Formula, System, Method, Remark, Result
"hydroxylated monoclinic HfO2(-111) surface (2.3 terminal OH/nm², 2.3 bridging OH/nm²)", "Mo atom (bonded to 4 N, and to 2 O of the surface) of intact adsorbed Mo(NtBu)2(NMe2)2, 0.57 nm⁻² coverage", PBEsol ΔSCF on r2SCAN+rVV10 geometries, "its lab check passed, but had no case like this; its calibration, in a metal, may not carry over; less sure for a transition metal in a compound", "core-level Mo 3d5/2 binding energy (from the vacuum level of the adsorbate-free surface, calibrated to one measured line) 235.03 eV"
pristine Mo(110), "surface Mo atom (bonded to 10 Mo, and to 2 C and Co of the adsorbate; 0.2 Å above the adsorbate-free surface's top heavy atom; one of 3 alike) beside intact adsorbed CoCp2, 0.89 nm⁻² coverage", PBEsol ΔSCF on r2SCAN+rVV10 geometries, "its lab check passed, but had no case like this; partly dissociated, with a bond stretched by over 18%", "core-level Mo 3d5/2 binding energy (from the Fermi level, calibrated to one measured line) 227.79 eV; core-level Mo 3d5/2 binding-energy shift (relative to the substrate's own line) -0.11 eV"
"(111)-oriented CoSi2 with a bare surface ending in the atomic planes Si, Co, Si", "Mo atom (bonded to 6 F) of intact adsorbed MoF6, 0.91 nm⁻² coverage", RPBE ΔSCF on r2SCAN+rVV10 geometries, "its lab check passed, but had no case like this; partly dissociated, with a bond stretched by over 18%; its calibration, in a metal, may not carry over; at best metastable, as a reacted form is lower; about the mean of a spin-split line; less sure for a transition metal in a compound", "core-level Mo 3d5/2 binding energy (from the Fermi level, calibrated to one measured line) 229.28 eV"
"fluorinated ZnO(10-10) surface of wurtzite, 11.9 F per nm²", "Mo atom (bonded to 6 F, and to O of the surface) of intact adsorbed MoF6, 0.75 nm⁻² coverage", PBEsol ΔSCF on r2SCAN+rVV10 geometries, "its lab check passed, but had no case like this; the surface is metastable, as it has a lower form; partly dissociated, with a bond stretched by over 18%; its calibration, in a metal, may not carry over; at best metastable, as a reacted form is lower; a bond of the surface opens; less sure, as electrons probably drifted into a level that the hole pulls down; functionals disagree widely; less sure for a transition metal in a compound", "core-level Mo 3d5/2 binding energy (from the vacuum level of the adsorbate-free surface, calibrated to one measured line) 240.30 eV"
"diamond (111) capped by a monolayer of H, one on each top C", "Mo atom (in ClMoO2; bonded to 2 O and Cl, and to C of the surface) of the adsorbed product of the step C-H* + MoO2Cl2 → C-MoO2Cl* + HCl, 1.14 nm⁻² coverage", r2SCAN ΔSCF on r2SCAN+rVV10 geometries, "its lab check passed, but had no case like this; its calibration, in a metal, may not carry over; the product may have lower forms; less sure, as electrons probably drifted into a level that the hole pulls down; functionals disagree widely; less sure for a transition metal in a compound", "core-level Mo 3d5/2 binding energy (from the vacuum level of the adsorbate-free surface, calibrated to one measured line) 235.51 eV"
amorphous Al2O3 sandwiched between Mo(110) electrodes with 6.2 additional O atoms/nm², "Mo atom (bonded to 1 O at 2.47 Å, 1 Cl at 2.48 Å and 9 Mo at 2.53 to 3.23 Å; bonded to the added Cl; in the electrode's outer plane) at interstitial Cl (2.2 Å into the amorphous Al2O3 from the electrode's outer plane) in a stack", PBEsol ΔSCF on r2SCAN geometries, "atoms' shifts narrowly missed their lab check; one small model of the interface; the stack has a lower, rebuilt form; includes a wider rearrangement of the stack", "core-level Mo 3d5/2 binding energy (from the Fermi level, calibrated to one measured line) 227.99 eV; core-level Mo 3d binding-energy shift (relative to the mean line inside the electrode without the defect) -0.14 eV; initial-state part of the Mo 3d shift (relative to the mean line inside the electrode without the defect) 0.03 eV; final-state (screening) part of the Mo 3d shift (relative to the mean line inside the electrode without the defect) -0.17 eV"
bare β-Si3N4(0001), "Mo atom (bonded to 6 C, and to Si of the surface) of intact adsorbed Mo(CO)6, coverage 0.67 per nm²", r2SCAN ΔSCF on r2SCAN+rVV10 geometries, "its lab check passed, but had no case like this; the surface is metastable, as it has a lower form; its calibration, in a metal, may not carry over; at best metastable, as a reacted form is lower; less sure for a transition metal in a compound", "core-level Mo 3d5/2 binding energy (from the vacuum level of the adsorbate-free surface, calibrated to one measured line) 234.19 eV"
amorphous SiO2 sandwiched between Mo(110) electrodes with 1.8 additional O atoms/nm², "Mo atom (bonded to 1 Ti at 2.59 Å, 10 Mo at 2.61 to 3.20 Å and 1 Si at 2.88 Å; bonded to the added Ti; in the electrode's outer plane) at Ti on Si's site (2.5 Å into the amorphous SiO2 from the electrode's outer plane) in a stack", LAK ΔSCF on r2SCAN geometries, "atoms' shifts narrowly missed their lab check; one small model of the interface; the stack has a lower, rebuilt form; includes a wider rearrangement of the stack", "core-level Mo 3d5/2 binding energy (from the Fermi level, calibrated to one measured line) 227.78 eV; core-level Mo 3d binding-energy shift (relative to the mean line inside the electrode without the defect) -0.34 eV"
am-Al2O3 with a surface OH concentration of 7.2 per nm², "Mo atom (in C12H31MoN4; bonded to 4 N, and to O of the surface) of reacted Mo(NtBu)2(NMe2)2 (turned into C12H31MoN4 (with H from the slab, on O)), 0.45 nm⁻² coverage", HSE06 ΔSCF on r2SCAN+rVV10 geometries, "its lab check passed, but had no case like this; one small patch, and a learned potential made the glass; the surface is metastable, as it has a lower form; its calibration, in a metal, may not carry over; other products may be lower; less sure for a transition metal in a compound", "core-level Mo 3d5/2 binding energy (from the vacuum level of the adsorbate-free surface, calibrated to one measured line) 236.56 eV"
pristine Au(111), "Mo atom (in Cl4Mo; bonded to 4 Cl, and to 2 Au of the surface) of the adsorbed product of the step MoCl5 → MoCl4* + Cl*, 0.86 nm⁻² coverage", r2SCAN ΔSCF on r2SCAN+rVV10 geometries, "its lab check passed, but had no case like this; the real surface's full reconstruction is left out; its calibration, in a metal, may not carry over; the product may have lower forms; about the mean of a spin-split line; less sure for a transition metal in a compound", "core-level Mo 3d5/2 binding energy (from the Fermi level, calibrated to one measured line) 228.43 eV"